Simulation summary

## Ti2MoNi (Fm-3m)
DFT (LDA) results
remark: doubtful: it includes the strain energy of another functional's geometry
formation energy: -0.29 eV/atom

## 1T-HfSe2 (P-3m1)
optPBE-vdW results
V/N: 26.3 Å3/atom

## Ce6IrO12 (R-3)
EV93 results
net magnetization: 0.16 μB/atom

## orthorhombic LaTaO4
MACE-MPA-0 (machine-learned potential) results
total energy with respect to the Pbca structure: -15.97 meV/atom

## wurtzite-stannite Cu2ZnSiS4, +0.75% strain applied along the [001] axis
DFT (r2SCAN) results
median optical transition energy: 6.151 eV
E(ε) − E(0): 0.436 meV/atom
uniaxial stress (+ tensile, − compressive): 1.121 GPa

## HfPd2CoSi4 (Pm)
OFR2 results
remark: doubtful: it includes the strain energy of another functional's geometry
formation energy: -0.46 eV/atom

## TiCr2AlC2 (P63/mmc), under an applied pressure of 10 GPa
SevenNet-0 (machine-learned potential) results
V/N: 10.5 Å3/atom

## Cs3TaSeTe3 (R3m)
PET-OMat-S (machine-learned potential) results
elastic stiffness constant C11: 13.04 GPa
elastic stiffness constant C12: 6.83 GPa
elastic stiffness constant C13: 7.33 GPa
elastic stiffness constant C33: 17.05 GPa
elastic stiffness constant C44: 4.48 GPa